First-principles data

* NbAs (I4_1md, #109), free-standing (100) slab, 0.69 nm thick,, slab of 4 atomic layers, ordered Cl adlayer (2.4 atoms/nm²) on the top surface: PBEsol on rescaled r2SCAN geometries (remark: not checked against measurements) adsorption energy per Cl atom relative to ½ Cl2 (negative = bound, no ZPE) -3.85 eV